First-principles data

Calculations on Y₂PdTe (#63) with r2SCAN+rVV10 yield an average Bader volume of Y of 16.8 Å^3, an average Bader volume of Pd of 30.5 Å^3 and an average Bader volume of Te of 38.7 Å^3.